Simulation summary

Formula  Symmetry  Functional  Result
CuPF₆  #225  DFT (PBEsol)  mass per unit volume 3.098 g cm⁻³; mean NN distance 1.704 Å; unit-cell parameter a 7.646 Å; average of the 6 shortest interatomic distances from the Cu site 2.188 Å
Ru4RhAl  P-6m2  MS2  theoretical bandgap 0.00 eV